According to PBE+D3(BJ), rhombohedral Bi4 S3 Te3 (R3m) (ε_biax = +0.5% in the (0001) plane) has a volume per atom of 29.3 A^3/atom.